Simulation summary

When La3Rh3SnSb2 (space group Amm2) is calculated with DFT (PBEsol), the formation enthalpy is -0.97 eV/atom. We ran DFT (r2SCAN) on the (112̄0) facet of ordered SnSi₁.₅Ge₀.₅C₂ (space group P3m1) (5.2 Å thick layer) (remark: doubtful: it includes the strain energy of another functional's geometry) and found that its surface formation energy is 1.32 J m⁻².